Computed values

## Ba<sub>3</sub>Zn<sub>2</sub>Sn<sub>2</sub> (space group C2/m, No. 12), neutral Vac<sub>Sn</sub> center, 28-atom host supercell, chemical potentials taken from the elemental phases
HSE06 results
remark: doubtful: it includes the strain energy of another functional's geometry
E<sub>f</sub>: 1.7 eV

## LaAu<sub>2</sub>Ge<sub>2</sub> (space group P4/nmm, No. 129), neutral Vac<sub>La</sub> center, 40-atom host supercell, chemical potentials taken from the elemental phases
HSE06 results
remark: doubtful: it includes the strain energy of another functional's geometry
E<sub>f</sub>: 4.6 eV

## Co<sub>2</sub>PdNi (space group I-4m2, No. 119), neutral Vac<sub>Co</sub> center (site 2 of 2), 32-atom host supercell, chemical potentials taken from the elemental phases
MACE-MPA-0 (machine-learned potential) results
E<sub>f</sub>: 1.3 eV

## Sc<sub>2</sub>RhZn (space group Fm-3m, No. 225), neutral Zn<sub>Sc</sub> center, 32-atom host supercell, chemical potentials taken from the elemental phases
HSE06 results
remark: doubtful: it includes the strain energy of another functional's geometry
E<sub>f</sub>: 1.0 eV

## SrLaRh<sub>2</sub>N<sub>2</sub> (space group P-4m2, No. 115), neutral Vac<sub>N</sub> center, 24-atom host supercell, chemical potentials taken from the elemental phases
HSE06 results
remark: doubtful: it includes the strain energy of another functional's geometry
E<sub>f</sub>: 2.8 eV

## Ir<sub>2</sub>ZnGa (space group P4/mmm, No. 123), neutral Ga<sub>Zn</sub> center, 32-atom host supercell, chemical potentials taken from the elemental phases
r2SCAN results
E<sub>f</sub>: -0.7 eV

## NiC<sub>2</sub>N<sub>2</sub>S<sub>2</sub> (space group C2/m, No. 12), neutral Vac<sub>N</sub> center, 42-atom host supercell, chemical potentials taken from the elemental phases
r2SCAN results
remark: doubtful: it includes the strain energy of another functional's geometry
E<sub>f</sub>: 2.5 eV

## AgSn4Sb5 (space group I4/mmm), neutral Ag-on-Sn antisite (site 1 of 2), 50-atom cell, from the pure elements
HSE06 results
remark: doubtful: it includes the strain energy of another functional's geometry
E<sub>f</sub>: 0.2 eV